First-principles data

| Crystal | Symmetry | System | Theory | Remark | Result |
|---|---|---|---|---|---|
| MgInVCl6 (11-20) | P312 | 12.6 Å film | HSE06 | - | net magnetic moment 0.22 μB/atom |
| Sn4Ge4AsO15 | Imm2 | - | PBEsol | - | lattice constant a 6.502 Å; lattice constant b 12.52 Å; lattice constant c 6.886 Å |
| Ti4C3O | R-3m | neutral V_Ti (next to 3 C and 3 O), 32-atom cell, from the pure elements | PBEsol | - | formation energy 3.87 eV |
| AgP2VS6 | P2/c | - | HSE06+D3(BJ) | not the ground state | net magnetic moment 0.20 μB/atom |